Computed values

With RS-DDH, we obtain for oxygen-site sulfur (S_{O}) (site 3 of 9) in K3TaNb2O9 (space group #6) (site fraction 1/18) a calculated widest gap near the Fermi level of 2.760 eV and a calculated gap between filled and empty levels of 2.760 eV.

With GGA-PBEsol, we obtain for HfZr7N8O4 (space group #44) (remark: doubtful: it relaxed to a cell whose proportions differ from the given one's by over 8%) a mean electron effective mass of 0.32 electron masses.

Calculations on aluminum-site gallium (Ga_{Al}) in CaScAu4Al2 (space group #166) (site fraction 1/8) with HSE yield a density of states within about 0.4 eV of the Fermi level of 0.332 states/eV per atom.

With HSE, we obtain for the (100) surface of HfGaAl (space group #129) (t_film = 3.8 Å) a calculated band gap of 0.00 eV.